Calculated properties

HF₂⁻ cleavage of Si-O in Si(C₆H₅)(OH)₂-OSiH₃(aq), a cluster model of a low-κ film or a silane monolayer, 3 extra explicit H2O, [etchant] = 1 M, associative pathway
functional: PBE0-D3(BJ)/SMD//B3LYP-D4
remark: this method missed its lab check; the change with temperature is unreliable
common logarithm of the transition-state theory (TST) rate per bond per second in 1 molar etchant at 80 °C: 3.8

the aqueous oxidation of the Al-Sb bond of Al(OH)2(H2O)-SbH2 (a cluster model of AlSb) by H2O2, 3 further explicit waters, etchant at 1 mol/L, multistep oxidation
functional: r²SCAN-D4/SMD//B3LYP-D4
remark: this method missed its lab check; the change with temperature is unreliable; the metal has fewer neighbors than in many solids, so may react far more easily than its film; the metal may hold too few waters; ωB97M-V's barriers on metals are below measured ones
common logarithm of the transition-state theory (TST) rate per bond per second in 1 molar etchant at 80 °C: 9.6

aqueous reaction Si(NH₂)₂(OH)-NHSiH₃ + F⁻ (Si–N cleavage, SiN_x cluster model), etchant at 1 mol/L, no additional explicit waters, associative path
functional: DLPNO-CCSD(T)/CBS//B3LYP-D4 plus ωB97M-V/SMD solvation
remark: this method missed its lab check; the change with temperature is unreliable; with so few waters the barrier may be far off; ωB97M-V's Si-N barriers are far below those from measured etch rates
common logarithm of the transition-state theory (TST) rate per bond per second in 1 molar etchant at 80 °C: 2.3

the aqueous cleavage of the Ge-O bond of GeH(GeH3)2-OH (a cluster model of germanium) by water, 3 further explicit waters, in pure water, associative path
functional: LC-ωPBE-D3(BJ)/SMD//B3LYP-D4
remark: this method missed its lab check; the change with temperature is unreliable
log10(k_Eyring/s⁻¹) per bond at 80 °C in pure water: -3.4
log10(k_Eyring/s⁻¹) per bond at 160 °C in pure water: -1.9

aqueous H₂O₂ etch step on an oxidized Ti nitride surface (cluster TiF₃-NH₂, Ti-N bond broken, O-O bond kept), 3 additional explicit waters, etchant concentration 1 mol/L, via initial coordination of the entering group to the metal
functional: PBE0-D3(BJ)/SMD//B3LYP-D4
remark: this method missed its lab check; the change with temperature is unreliable; the metal has fewer neighbors than in many solids, so may react far more easily than its film; the metal may hold too few waters; ωB97M-V's barriers on metals are below measured ones
common logarithm of the transition-state theory (TST) rate per bond per second in 1 molar etchant at 80 °C: 6.8

combined attack of H₃PO₄(aq) and H₃O⁺(aq) that cleaves the Si–N bond in silicon nitride modeled as the cluster Si(NHSiH₃)(OH)₂-NHSiH₃, 1 M pre-complexed etchant, +3 explicit H2O, associative route
functional: LC-ωPBE-D3(BJ)/SMD//B3LYP-D4
remark: this method missed its lab check; the change with temperature is unreliable; ωB97M-V's Si-N barriers are far below those from measured etch rates
log10 of the pseudo-first-order Eyring rate constant per bond in s⁻¹ at 80 °C and 1 mol/L preassociated etchant: 7.1
log10 of the pseudo-first-order Eyring rate constant per bond in s⁻¹ at 160 °C and 1 mol/L preassociated etchant: 6.1

neutral Ge–Se bond hydrolysis in GeH₂(OH)–SeGeH₃ (GeSe cluster model) in water, pure water, 3 explicit water molecules added, direct reaction, no adduct formed
functional: ωB97M-V/C-PCM//B3LYP-D4
remark: this method missed its lab check; the change with temperature is unreliable
log10(k_Eyring/s⁻¹) per bond at 80 °C in pure water: -0.4
log10(k_Eyring/s⁻¹) per bond at 160 °C in pure water: 0.4

NH₃-assisted H₂O₂ oxidation of the Si-Si bond of the Si model cluster Si(SiH₃)₃-SiH₃ in aqueous solution, 3 additional explicit water molecules, 1 M preassociated etchant, stepwise oxidation
functional: LC-ωPBE-D3(BJ)/SMD//B3LYP-D4
remark: this method missed its lab check; the change with temperature is unreliable
log10 of the pseudo-first-order Eyring rate constant per bond in s⁻¹ at 80 °C and 1 mol/L preassociated etchant: -3.3

the aqueous oxidation of the Ge-Ge bond of GeH3-GeH3 (a cluster model of germanium) by H2O2, 3 further explicit waters, etchant at 1 mol/L, one-step oxidation
functional: ωB97M-V/SMD//B3LYP-D4
remark: this method missed its lab check; the change with temperature is unreliable; ωB97M-V's barriers for Ge and SiGe are far above those from measured etch rates
common logarithm of the transition-state theory (TST) rate per bond per second in 1 molar etchant at 80 °C: -13.9

Si-Si bond of the silicon cluster model SiH₃-SiH₃ undergoing oxidation by HO₂⁻ in aqueous solution, multistep oxidation in 1 M etchant with 2 extra explicit solvent waters
functional: ωB97M-V/C-PCM//B3LYP-D4
remark: this method missed its lab check; the change with temperature is unreliable
common logarithm of the transition-state theory (TST) rate per bond per second in 1 molar etchant at 80 °C: 4.6

the aqueous cleavage of the Si-O bond of Si(OH)3-OSi(OH)3 (a cluster model of SiO2) by HF, 2 further explicit waters, etchant at 1 mol/L, associative path
functional: r²SCAN-D4/SMD//B3LYP-D4
remark: this method missed its lab check; the change with temperature is unreliable
common logarithm of the transition-state theory (TST) rate per bond per second in 1 molar etchant at 80 °C: 4.2

aqueous Si-Ge scission with F⁻ as the etching species (Si(GeH₃)(SiH₃)(OH)-GeH₃ cluster for SiGe), 3 extra explicit H2O, [etchant] = 1 M, associative pathway
functional: PBE0-D3(BJ)/SMD//B3LYP-D4
remark: this method missed its lab check; the change with temperature is unreliable; ωB97M-V's barriers for Ge and SiGe are far above those from measured etch rates
common logarithm of the transition-state theory (TST) rate per bond per second in 1 molar etchant at 80 °C: 3.7

aqueous oxidation of the Si-Si bond of SiH3-SiH3 (a cluster model of silicon) by H2O2 with H3O⁺, one-step oxidation mechanism, with 3 additional explicit waters, etchant as a preformed complex at 1 M
functional: ωB97M-V/C-PCM//B3LYP-D4
remark: this method missed its lab check; another saddle is lower in this method
log10 of the pseudo-first-order Eyring rate constant per bond in s⁻¹ at 25 °C and 1 mol/L preassociated etchant: -11.7

neutral In–P bond hydrolysis in In(OH)₂(H₂O)–PH₂ (InP cluster model) in water, extra explicit H2O: 3, medium: pure water, reaction: hydrolysis
functional: LC-ωPBE-D3(BJ)/SMD//B3LYP-D4
remark: this method missed its lab check; the change with temperature is unreliable; the metal has fewer neighbors than in many solids, so may react far more easily than its film; the metal may hold too few waters; ωB97M-V's barriers on metals are below measured ones
log10(k_Eyring/s⁻¹) per bond at 80 °C in pure water: 0.8
log10(k_Eyring/s⁻¹) per bond at 160 °C in pure water: 1.3

neutral Ta–O bond hydrolysis in TaO(OH)₂–OTaO(OH)₂ (Ta₂O₅ cluster model) in water, no added explicit water, 1 mol L⁻¹ etchant, hydrolytic cleavage path
functional: r²SCAN-D4/SMD//B3LYP-D4
remark: this method missed its lab check; the change with temperature is unreliable; the metal has fewer neighbors than in many solids, so may react far more easily than its film; the metal may hold too few waters; ωB97M-V's barriers on metals are below measured ones; forms with a further bridge, which can be much lower, were left out
log10(k_Eyring/s⁻¹) per bond at 80 °C in pure water: 5.9
log10(k_Eyring/s⁻¹) per bond at 160 °C in pure water: 7.1

Ge-O bond rupture in the SiGe-oxide model cluster Ge(OH)₃-OSiH₃ by the F⁻ anion in aqueous media, 6 extra explicit H2O, [etchant] = 1 M, associative pathway
functional: ωB97M-V/C-PCM//B3LYP-D4
remark: this method missed its lab check; the change with temperature is unreliable
common logarithm of the transition-state theory (TST) rate per bond per second in 1 molar etchant at 80 °C: 4.3